PBEsol+DMFT gives RuCo5Cu2 (P-6m2) a calculated E$_{gap}$ of 0.00 eV. HSE06@PBE gives AlBN$_2$ (No. 12) a calculated E$_{gap}$ of 4.32 eV. r2SCANh gives wurtzite ZnO (P63mc) (+2.4% biaxial strain in the (10-10) plane, other dimensions held) a calculated E$_{gap}$ of 1.97 eV. When unstrained ZnO (P63mc) is measured, the band gap is 3.2 eV (bulk). DFT-r2SCAN gives Cd2Sn2HgTe5 (P-1) (P-1 order with 56% unlike pairs) a calculated E$_{gap}$ of 0.00 eV. DFT-PBEsol predicts that intermetallic Mn$_2$Fe$_3$Pt$_2$Ni (No. 25) (at 6 GPa) (remark: not the ground state; doubtful: it relaxed to a cell whose proportions differ from the given one's by over 8%) has a calculated E$_{gap}$ of 0.00 eV. DFT (LDA) predicts that B2 GaRu (No. 221) (-0.75% biaxial strain in the (001) plane) has a calculated E$_{gap}$ of 0.00 eV. WC gives Ti2PtNiSi2 (R3m) a calculated E$_{gap}$ of 0.89 eV. DD-PBE0 predicts that Cd$_3$BeSe$_4$ (cadmium beryllium selenide) (No. 160) has a calculated E$_{gap}$ of 1.85 eV. DFT-PBEsol predicts that VNi$_2$Si (vanadium nickel silicide) (No. 11) (at 10 GPa) has a calculated E$_{gap}$ of 0.00 eV. LAK predicts that ordered MoGe$_{0.75}$Sn$_{0.25}$ (No. 38) (at 1 GPa) has a calculated E$_{gap}$ of 0.00 eV. MN12-SX gives Be$_2$Zn$_3$Se$_5$ (beryllium zinc selenide) (No. 160) a calculated E$_{gap}$ of 2.98 eV. DFT-PBEsol gives Ca4As2HBr (R-3m) (R-3m order with 40% unlike pairs) a calculated E$_{gap}$ of 1.35 eV. HISS gives PrCoSi (P4/nmm) a calculated E$_{gap}$ of 0.00 eV. GW (G0W0@PBE) gives MgPbSSe (No. 187) (-0.8% biaxial strain in the (0001) plane) a calculated E$_{gap}$ of 0.89 eV. DFT-HSE06 predicts that GaInAl2N4 (C2/m) (uniaxially strained by -0.75% along [001]) has a calculated E$_{gap}$ of 3.45 eV. DFT-PBEsol predicts that CdLi$_2$STe (No. 156) (+1.5% biaxial strain in the (0001) plane) has a calculated E$_{gap}$ of 1.58 eV.